crystal; functional; remark; shortest Cu_ads–Cu_surf distance [Å]; d_min(C–Cu), adsorbate C to surface Cu [Å]; Cu–C bond length in the adsorbate [Å]; longest C–C bond in the adsorbed species [Å]
Cu(cyclo[CCHCHCHCH]) adsorbed at the (111) face of Cu; rev-vdW-DF2; an adsorbate's ring lies on the surface, and has nearly left its metal; 2.40; 2.13; 1.91; 1.45